Computed values

PBEsol predicts that TaMoCo₅Pt (Amm2, No. 38) has a magnetic moment of 0.22 μB per atom.

r²SCAN gives Ca₄FeNi₂C₅ (C2/m, No. 12) ((001)-plane biaxial strain: -1.5%) (remark: not the ground state) a magnetic moment of 0.17 μB per atom.

r²SCAN predicts that CoAu₂Ni₂ (I4mm, No. 107) has a magnetic moment of 0.61 μB per atom.

PBEsol predicts that Mn₆ZnSiN₂ (P4/mmm, No. 123) has a magnetic moment of 0.66 μB per atom.

rev-vdW-DF2 predicts that Ti₂MnPt₂CuSn₂ (P-4m2, No. 115) has a magnetic moment of 0.20 μB per atom.

SOGGA gives Fe5Co2Ni (Cmm2) a magnetic moment of 2.01 μB per atom.

PBEsol predicts that Ti₂Rh₂CoCuAl₂ (P-4m2, No. 115) has a magnetic moment of 0.15 μB per atom.

HSE06 gives Y₂FeAu (P4/mmm, No. 123) (+1.5% biaxial strain in (001), no Poisson relaxation) (remark: doubtful) a magnetic moment of 0.54 μB per atom.

mBJ predicts that Cu₂CoI₄ (Fmm2, No. 42) has a magnetic moment of 0.00 μB per atom.

r²SCAN gives WCoPt₂ (I4/mmm, No. 139) (alternating spin-up and spin-down (110) planes) a magnetic moment of 0.00 μB per atom.

MS-PBEl predicts that WMn₂B₄ (Immm, No. 71) ((010)-plane biaxial strain: +1.5%) has a magnetic moment of 0.53 μB per atom.

r²SCAN gives RhCoNi2Pt2 (P1) (on the lattice of RhCoNi2Ag2) (remark: doubtful: it relaxed to a cell whose proportions differ from the given one's by over 8%) a magnetic moment of 0.94 μB per atom.